DFT results

[GGA-PBE] CoCrF4 (space group Cmmm): DOS near EF (about ±0.2 eV) = 0.639 states/eV per atom, degree of spin polarisation around EF = 100 %, largest local spin magnetic moment μ_spin = 3.358 μB
[optB86b-vdW] CrB₄ (space group Immm), under biaxial strain of +3% in the (010) plane: DOS near EF (about ±0.2 eV) = 0.123 states/eV per atom
[LDA] MoReO₆ (space group P4/mmm): DOS near EF (about ±0.2 eV) = 0.152 states/eV per atom, GH = 129.5 GPa, Young's modulus E in the Hill approximation = 332.7 GPa, elastic constant C11 = 677.5 GPa, elastic constant C12 = 51.92 GPa, elastic constant C13 = 49.95 GPa
[LDA] TiGe (space group Fm3̄m), constrained to the ZrGe lattice: DOS near EF (about ±0.2 eV) = 0.371 states/eV per atom, average vF = 3.253 10⁵ m/s, GH = 22.89 GPa, Young's modulus E in the Hill approximation = 60.87 GPa, elastic constant C11 = 129.6 GPa, elastic constant C12 = 24.67 GPa